HSE06 on r2SCAN geometries predicts that a metal with a share of the trapped electrons at interstitial H (charge -1; with two electrons trapped on metals) in amorphous 4:1:1 indium-gallium-zinc oxide (remark: such values missed their lab check, which had only other elements; a learned potential made the glass; some sites may ionize in a larger cell; some sites aren't minima in HSE06; most sites include a lasting rearrangement of the glass; most sites are probably less stable than at charge +1) has a mean absolute nuclear quadrupole coupling constant C_Q of indium-115 across the 4 sites with 5 bonded oxygen neighbours of 282 MHz.
r2SCAN+rVV10 gives a free-standing (100) film of 6 cation layers cut from antipolar orthorhombic (Pbca) ZrO2 (indexed on a 10.1 × 5.3 × 5.1 Å cell, with 1 NH3 taken up on each face per 27 Å² cell) (remark: not checked against measurements) a cation interlayer relaxation Δd_1,2 vs. bulk (counted from the surface inward, top and bottom averaged) of -1.8 %, a cation interlayer relaxation Δd_2,3 vs. bulk (counted from the surface inward, top and bottom averaged) of 0.2 % and a cation interlayer relaxation Δd_3,4 vs. bulk (counted from the surface inward, top and bottom averaged) of -0.2 %.
RPBE ΔSCF on r2SCAN+rVV10 geometries predicts that a Cl atom (in Cl3Hf; bonded to Hf; one of 3 alike) of the adsorbed product of the step O-H* + HfCl4 → O-HfCl3* + HCl on TiN(111), with a full layer of O in the places of the next N, and H on one O in three (coverage 1.08 per nm²) (remark: its lab check passed, but had no case like this; an idealized termination; the product may have lower forms) has a BE(Cl 2p3/2) relative to the Fermi edge with single-line experimental calibration of 198.56 eV.
r2SCAN predicts that F on C's site in 4H-SiC (P63mc) (4H polytype, charge 0, Cs symmetry, atom: the defect's F, with 1 Si as neighbours) has an on-site force constant along the stiffest axis (all other atoms fixed) of 20.2 eV/Å², a middle eigenvalue of the on-site force-constant matrix with all other atoms held fixed of 4.92 eV/Å² and a smallest eigenvalue of the on-site force-constant matrix with all other atoms held fixed of 3.93 eV/Å².
transition-state theory on rev-vdW-DF2//r2SCAN+rVV10 gives the reaction Ru(cymene)(chd) → Ru(cymene)* + chd* (Ru(cymene)(chd) = (1,3-cyclohexadiene)(p-cymene)ruthenium) at a full inhibitor layer of butanethiol (bound by BuSH → C4H9S* + ½ H2; 5.7 per nm²) on clean (0001) surface of ruthenium (1.57 nm² cell, gas at 10 Pa) (remark: not checked against measurements; a surface atom is drawn up, over an unknown barrier; from a constrained structure, not a true saddle; its electronic state is in doubt; with estimated vibrations) a log10 of the forward rate constant from the adsorbed state (s⁻¹) at 250 °C of -69.3.
LDA gives a TiO$_{2}$/SiO$_{2}$ superlattice (anatase structure, (100) orientation) (1 and 1 cation planes in turn, stress-free, space group P21/m, the ideal anatase cell's axes, single domain at 0 K and fixed strain) (remark: the same calculation in r2SCAN+rVV10 missed its lab check) a smallest eigenvalue of the static dielectric tensor of 10.2, a middle eigenvalue of the static dielectric tensor of 14.8 and a static dielectric constant κ along the highest-permittivity principal axis of 15.9.
HSE06 gives a Zn-on-Ga antisite adjacent to a Si-for-Ga substitution (Zn$_{\mathrm{Ga}}$–Si$_{\mathrm{Ga}}$) in InGaZnO$_{4}$ (IGZO) (P2/m) (Ga and Zn ordered in rows, charge +1, spin 1/2, about C1 symmetry, nucleus: O with 1 Zn at 1.97 Å and 3 In at 2.16 to 2.18 Å, 2.88 Å from the atom with the most spin) a ¹⁷O principal hyperfine coupling constant (smallest in magnitude) of 2.54 MHz, a principal component of A(¹⁷O) with the second-largest magnitude of 2.67 MHz, a ¹⁷O A-tensor eigenvalue of largest magnitude of -17.9 MHz and a core contribution to the ¹⁷O Fermi contact term of 5.72 MHz.
PBEsol (partly with r2SCAN force constants) + T-matrix and Boltzmann transport gives interstitial C in diamond cubic Si (Fd-3m) (neutral) (remark: the same calculation in r2SCAN missed its lab check; rough, as its electronic state depends on the k-points; rough, as it relaxed to another structure than r2SCAN's; that move may be an artifact of one k-point; rough, as its distortion may be an artifact of one k-point) a defect density required to reduce the lattice thermal conductivity by 10% at 300 K of 2.1e+18 per cm³ and a defect density required to reduce the lattice thermal conductivity by 50% at 300 K of 4.3e+19 per cm³.